According to r2SCAN, Ni2CuGa [P4/mmm] has a volume of 11.3 Å³/atom.